Calculated properties

crystal; symmetry; theory; remark; K/G; longitudinal acoustic velocity [km/s]; v_t [km/s]; mean acoustic wave velocity [km/s]; Debye temperature (Θ_D) [K]; glass limit of κ_lat [W/(m K)]
Zr3Nb2Ga3; P63/mcm; r²SCAN; metallic, and in good metals electrons carry most of the heat; 1.69; 5.76; 3.32; 3.68; 412; 0.97
SrCa₃IrO₆ (strontium calcium iridium oxide); C2, #5; r²SCAN; -; 2.38; 5.67; 2.94; 3.29; 414; 1.1
intermetallic HfV₂Mn₃; P4/mmm, #123; r²SCAN; metallic, and in good metals electrons carry most of the heat; 1.28; 4.66; 2.88; 3.18; 383; 0.95
Tl₃Ba₂PaS₆ (thallium barium protactinium sulfide); C2/m, #12; r2SCAN+rVV10; -; 2.07; 3.11; 1.69; 1.88; 180; 0.37
intermetallic Ca₆Mg₂Ir; Fm3̄m, #225; r²SCAN; metallic, and in good metals electrons carry most of the heat; 1.93; 3.92; 2.17; 2.42; 220; 0.43
CsLaS₂ (cesium lanthanum sulfide); R3̄m, #166; r2SCAN+rVV10; -; 1.84; 4.08; 2.29; 2.55; 239; 0.48
Ag₄Ba₄Si₂Te₉; Pbam, #55; r2SCAN+rVV10; -; 1.96; 3.30; 1.82; 2.03; 190; 0.38
K₃O₈P₂Sc; P3̄, #147; r²SCAN; -; 1.95; 6.09; 3.36; 3.75; 464; 1.2
calcite-type indium(III) borate; -; r²SCAN; -; 2.26; 7.10; 3.75; 4.19; 570; 1.7
intermetallic Sc₂PdZn; P4/mmm, #123; r²SCAN; metallic, and in good metals electrons carry most of the heat; 2.25; 5.17; 2.73; 3.05; 346; 0.86
O₁₂Sb₅Y₃; I4̄3m, #217; r²SCAN; -; 1.52; 4.88; 2.89; 3.20; 381; 0.95
intermetallic ErCu₄Ag; F4̄3m, #216; r²SCAN; metallic, and in good metals electrons carry most of the heat; 2.79; 4.26; 2.10; 2.35; 287; 0.79
C₂₆H₃₆N₄O₈Zn; P1̄, #2; r2SCAN+rVV10; -; 2.30; 3.83; 2.01; 2.25; 327; 1.0
intermetallic SrY₂Mg₉; R3̄m, #166; r²SCAN; metallic, and in good metals electrons carry most of the heat; 1.47; 5.37; 3.21; 3.55; 353; 0.73
Ca8AuZn2; C2/m; r²SCAN; -; 2.20; 3.64; 1.94; 2.16; 204; 0.42
CoIr2; P-3m1; r²SCAN; metallic, and in good metals electrons carry most of the heat; 1.76; 5.45; 3.10; 3.45; 434; 1.2